LaPu<sub>2</sub>F<sub>11</sub> [Ibam] by r²SCAN+U -> mean Bader basin volume (La) 17.8 Å³, mean Bader basin volume (Pu) 15.8 Å³, mean Bader basin volume (F) 16.0 Å³